DFT results

LDA run on BaSc2FeO6 (R-3) finished: net magnetic moment μ = 0.2 μ_B/atom
optB88-vdW run on Mn2Pt3Al (P4mm) finished: net magnetic moment μ = 1.2 μ_B/atom